First-principles data

compound, space group, theory, density of states within about 0.2 eV of the Fermi level [states/eV per atom], mean Fermi velocity [10⁵ m/s]
NbRh2Al, Fm-3m, PBEsol, 1.262, 2.137